We ran TPSS on orthorhombic Cr4CN3 (Cmmm) (remark: doubtful: it includes the strain energy of another functional's geometry) and found that its energy of formation is -0.3 eV/atom. We ran r2SCAN+D4 on simple cubic Bi (Pm-3m) and found that its computed band gap is 0.0 eV. When Bi (phase not stated) is measured, the band gap is 0.8 eV (monolayer, planar honeycomb bonded to SiC(0001), topologically nontrivial gap).